DFT results

compound & space group & functional & near-Fermi-level density of states (DOS, window half-width ≈ 0.4 eV) [states/eV per atom] & spin polarization around the Fermi energy [%] & maximum site-projected spin moment [μ_B] \\
\hline
Mn2CoS6 & C2/m & r²SCAN+rVV10 & 0.400 & 33.12 & 3.036 \\